First-principles data

compound; space group; system; functional; remark; result
cubic RhAl; No. 221; free-standing (111) nanofilm (thickness 0.43 nm), 5-layer slab, Al-terminated on both sides; PBEsol on rescaled r2SCAN geometries; not checked against measurements; "formation energy per atom relative to the bulk compound at 0 K (chemical potential of excess atoms taken from aluminum metal) 0.686 eV atom⁻¹; E_excess/A_nominal at 0 K (surplus atoms vs. metallic Al) 1.79 J m-2"
amorphous Si4O5N2 network; -; reaction Si-N + H2 → Si-H + H-N of one molecule with one Si-N bond, one site selected as typical, initial bond length 1.71 Å, attacked Si linked to 1 O and 3 N, leaving-group N to 3 Si at 113° and 119° to the bond being broken; transition-state theory on r2SCAN+rVV10; "not checked against measurements; a learned potential made the glass; the attacked bond doesn't fully break; no tunnelling or back reaction"; log10(A/s⁻¹) at 900 °C (ZPE term included in A) 10.6